Calculated properties

* MgO (Fm-3m), F on O's site next to F on O's site, charge +1, spin 1/2, about D2h symmetry, nucleus: O with 6 Mg at 2.02 to 2.14 Å, 2.02 Å from the atom with the most spin, mean of 4 alike: HSE06 (remark: this charge is never the stable one; the sign means little, as η is near 1) quadrupole coupling eQVzz/h of ¹⁷O -0.26 MHz, field-gradient asymmetry η 0.94
* oxygen vacancy (V_O) in low-density amorphous InGaZnO₄ (ρ = 5.24 g/cm³), 168-atom cell, configuration 3: HSE06 (remark: a learned potential made the glass; not checked against measurements; the RPA puts such levels lower in energy; corrected for the glass's own relaxation) transition level below conduction band (+2/0, between each charge's most stable site) -0.09 eV
* F grain-boundary diffusion in the (11-22)[1-100] symmetric tilt GB of HCP Ru: PBEsol (remark: the same calculation in r2SCAN missed its lab check) migration barrier of the interstitial F (along [1-100]) 1.57 eV, migration barrier of the interstitial F (along [11-2-3]) 0.80 eV
* antiparallel bilayer with CdCl₂ over HfSe₂ in the intermediate stacking half-way from AbC AcB to AbC BaC, bottom-up stacking notation, uppercase anions, strained into a commensurate 1×1 cell: rev-vdW-DF2 (remark: not checked against measurements; sensitive to the choice of valence shells) energy relative to AbC AcB stacking 16.30 meV per unit cell, interlayer spacing between the facing atomic planes 3.181 Å
* nitrogen vacancy (V_N) in the vicinity of the HfO₂/GaN(0001) interface, 0.9 Å into GaN from interface 2, N-face GaN (000-1) / HfO₂, mixed 3 Ga, 1 Hf coordination: r2SCAN (remark: one site in one model; the same calculation in HSE06 missed its lab check) effective correlation energy U (charge 0) -0.10 eV, effective correlation energy U (charge -1) 1.02 eV, effective correlation energy U (charge -2) -0.30 eV
* wurtzite zinc monoxide, silver-nitrogen pair (Ag_{Zn}–N_{O}), charge +1, spin 1/2, about Cs symmetry, nucleus: O with 4 Zn at 1.93 to 2.03 Å, 4.8 Å from the atom with the most spin: r2SCAN on HSE06 geometries (remark: this charge is never the stable one; the ground state is unsure; in a test radical the isotropic part was over 25% off the all-electron value) isotropic ¹⁷O hyperfine coupling a 6.90 MHz, axial ¹⁷O hyperfine coupling b (A∥ = a + 2b) 2.77 MHz
* aqueous [Ce(C₂H₄NO₂)₂(OH)(H₂O)₃] complex, dodecahedral, doublet, ligand bound by 2 amine N and 2 carboxyl O; ligand, in any protonation state: glycinate: B3LYP-D4/C-PCM with no outer waters longest bond length from Ce to water 2.762 Å
* β-gallium sesquioxide (C2/m, #12), sulfur-vacancy pair (S_{O}–v_{Ga}), Ga site: 4-fold O coordination, mean distance 1.84 Å, O site: 3-fold Ga coordination, mean distance 1.87 Å, net moment 1 μB (q = 0) and 0 μB (q = -1): HISS (remark: the same atoms are lower as another defect; the host also self-traps holes; such barriers missed their lab check, and real ones can be far lower) Marcus capture barrier (hole capture at charge -1) 0.85 eV
* monoclinic hafnium(IV) oxide (P2₁/c, #14), tungsten-vacancy pair (W_{Hf}–v_{O}), charge +1, spin 1/2, on the O site with 4 Hf at a mean 2.20 Å, about C1 symmetry, nucleus: O with 1 W at 1.94 Å and 2 Hf at 2.13 to 2.16 Å, 1.94 Å from the atom with the most spin: r2SCAN on HSE06 geometries net spin on the atom (in its Voronoi cell) 0.054 electrons
* (-111)-oriented monoclinic ZrO₂ after surface hydroxylation (4.5 × 10¹⁴ OH/cm² in bridging sites), surface O atom (bonded to 3 Zr, and to S of the adsorbate; 0.7 Å below the adsorbate-free surface's top heavy atom) beside reacted SOCl2 (split into OS (on O and Zr), HCl (with H from the slab, on Zr) and Cl (on Zr)), surface concentration Γ = 0.75 nm⁻²: r2SCAN+rVV10 (remark: other products may be lower) shortest bond length O-Zr 2.33 Å, longest bond length O-Zr 2.57 Å, bond length O-S (to the adsorbate) 1.63 Å
* amorphous Ga-Zn oxide (Ga:Zn = 5:1), O atom (neighbours Ga at 1.85 Å (which has 4 O), Ga at 1.93 Å (5 O), Ga at 1.98 Å (5 O)), defect-free, quenched sample 1, 1 eV broadening, energy scale calibrated to ZnO's measured peak: LAK with a full core hole on r2SCAN geometries (remark: not checked against measurements; a learned potential made the glass) peak cross-section of the O K-edge absorption (1st of 5 peaks) 1.08 Mb, peak cross-section of the O K-edge absorption (2nd of 5 peaks) 0.93 Mb, peak cross-section of the O K-edge absorption (3rd of 5 peaks) 0.52 Mb, peak cross-section of the O K-edge absorption (4th of 5 peaks) 0.49 Mb, peak cross-section of the O K-edge absorption (5th of 5 peaks) 0.47 Mb
* SnO2 (P42/mnm) with Mn on 4.17% of the Sn sites (1.1×10²¹ cm⁻³), periodic array of neutral dopants, at the undoped r2SCAN lattice, no spin-orbit coupling: TASK on r2SCAN geometries (remark: not checked against measurements; other states lie between the host-like edges) computed change in the band gap on doping (between the host-like band edges) 0.036 eV
* c-diindium trioxide, molybdenum dopant on an indium site, charge +1, spin 1, on the In site with 6 O at a mean 2.19 Å, about C2 symmetry, nucleus: O with 1 Mo at 2.01 Å and 3 In at 2.24 to 2.30 Å, 2.01 Å from the atom with the most spin, mean of 2 alike: r2SCAN on HSE06 geometries (remark: the sign means little, as η is near 1) quadrupole coupling eQVzz/h of ¹⁷O 2.72 MHz
* hydroxylated rutile SnO2(110), with 4.7 terminal OH and 4.7 bridging OH per nm², ordered monolayer of the aminosilane C16H37NSi (O-H* + R-SiMe2(NMe2) → O-SiMe2R* + HNMe2, R = dodecyl): BEEF-vdW on rev-vdW-DF2 geometries (remark: not checked against measurements; sensitive to the slab's thickness; a small difference, which magnifies errors) reaction energy per added molecule (on going from 2.33 to 3.11 per nm², negative if favourable) 1.0 eV
* a Zn vacancy with added 2 H near the interface of amorphous HfO2 on amorphous InGaZn4O7, 2.2 Å into the amorphous InGaZn4O7 from interface 1: r2SCAN (remark: one site in one model; the defect moves or rebonds away from this site; includes a wider rearrangement of the stack; the passivant doesn't stay bonded at the defect; not checked against measurements) binding energy (positive if bound) relative to 2 separate atoms of interstitial H 5.8 Å into the amorphous InGaZn4O7 (Fermi level at the VBM of amorphous InGaZn4O7) 1.65 eV
* Al(CH₃)₂Cl* → Al(CH₃)₂* + Cl* on Al/Co-terminated CoAl(110) with 6.6 preadsorbed CH₃ per nm², supercell area of 0.91 nm²: rev-vdW-DF2 (remark: this method missed its lab check on clean surfaces' barriers; the barrier may be too high, as the path starts above the reactants' lowest state; the saddle has no imaginary mode on a rigid slab; the layer rearranges into a higher form than its reference, and a lower one may exist; any barrier to entering the layer is left out) energy of the transition state relative to the gas-phase reactant 0.25 eV
* *HCOOH → *COOH + *H on CO*-precovered Mo(110), 10.7 CO* nm⁻², supercell area of 1.12 nm²: rev-vdW-DF2 (remark: not checked against measurements) reaction energy (each species adsorbed separately) -0.32 eV
* an adlayer of CH3 on Ir(100), 1.19 nm² cell: r2SCAN+rVV10//rev-vdW-DF2 (remark: at best metastable in rev-vdW-DF2; a forced packing, past saturation) mean adsorption energy per adsorbate (negative if bound) (13.4 per nm²) -1.21 eV
* a-Al₂O₃/a-In₃GaZn₂O₈ stack, Al atom (bonded to 5 O at 1.82 to 2.06 Å; 2.3 Å from the defect's centre; 5.5 Å into the amorphous Al2O3 from the other interface) at an O vacancy (charge +2; 4.2 Å into the amorphous Al2O3 from the interface) in a stack: HSE06 (remark: one small model of the interface; includes a wider rearrangement of the stack; an unsure alignment) intrinsic-atomic-orbital (IAO) charge of Al (ground state) 1.34 e
* amorphous Ga-Zn oxide (Ga:Zn = 1:5), O atom (bonded to 4 Zn; 3.14 Å from the defect) at an O vacancy holding two H (charge 0; as two H on metals; the missing O was bonded to 1 Ga and 3 Zn; nearest metals Ga at 1.8 Å, Zn at 2.0 Å, Zn at 2.7 Å, Zn at 2.8 Å and Zn at 3.1 Å): HSE06 on r2SCAN geometries (remark: such values missed their lab check; a learned potential made the glass) quadrupole coupling C_Q of ¹⁷O 1.48 MHz
* diamond cubic elemental silicon, gold-tin pair (Au_{Si}–Sn_{Si}), charge 0, spin 1/2, about Cs symmetry, nucleus: Au with 3 Si at 2.36 to 2.40 Å and 1 Sn at 2.67 Å, part of the defect, 2.4 Å from the atom with the most spin: HSE06 (remark: transition-metal guests' couplings missed their lab check; the orbital term is left out, and may be large) principal ¹⁹⁷Au hyperfine value (smallest in size) 8.19 MHz, principal ¹⁹⁷Au hyperfine value (middle in size) -43.0 MHz, principal ¹⁹⁷Au hyperfine value (largest in size) -58.5 MHz, core-polarization part of the isotropic ¹⁹⁷Au hyperfine coupling -3.84 MHz
* oxidation of the Ge-Ge bond in the SiGe cluster model Ge(SiH₃)₂(OH)-GeH₃ by aqueous H₂O₂, single-step oxidation in 1 M etchant, 3 extra water molecules treated explicitly: r2SCAN-D4/SMD//B3LYP-D4 (remark: this method missed its lab check; the change with temperature is unreliable; another saddle is lower in this method; ωB97M-V's barriers for Ge and SiGe are far above those from measured etch rates) log10 of the Eyring rate per bond in s⁻¹ (80 °C, 1 mol/L of etchant) -5.6
* dimer-reconstructed (100) face of Si₀.₅Ge₀.₅ with OH bound to each dimer's silicon atom and H to its germanium partner, alternating sides along the row, etch step (*Ge)2(*GeH)Si(OH) + HF(g) + HF(g) → (*Ge)2(*GeH)SiF + HF(g) + H2O(g) (HF replacing OH, with a second HF as the proton's relay), 1.22 nm² slab cell, reaction at the Si with starting bonds of 1.66 Å to O and 2.39, 2.39 and 2.46 Å to Ge, of which the 1.66 Å one is cleaved: transition-state theory on r2SCAN+rVV10 (remark: this method missed its lab check on barriers; one random arrangement of the alloy) log10 of the rate constant of crossing the barrier in s⁻¹ (from the adsorbed state, 25 °C) -4.0, log10 of the rate constant of crossing the barrier in s⁻¹ (from the adsorbed state, 250 °C) 2.8, log10 of the rate constant of crossing the barrier in s⁻¹ (from the adsorbed state, 600 °C) 6.4
* gas-phase dissociative ionization e⁻ + Co(CO)(NO)(PMe3) → Co(CO)(PMe3) + NO⁺ + 2 e⁻: ωB97M-V//ωB97X-D3(BJ) (remark: not checked against measurements; far from the other functionals; spin-contaminated) thermochemical threshold energy at 0 K 11.09 eV